Computed values

crystal  space group  case  method  remark  result
Al3GaLa  I4mm  (100) surface, 8.5 Å film  r2SCAN+rVV10+SOC  doubtful: it includes the strain energy of another functional's geometry  surface formation energy 1.1 J m-2
Al3Ni2Ru  P4/mmm  -  PET-OMat-S (machine-learned potential)  -  bulk modulus B 167 GPa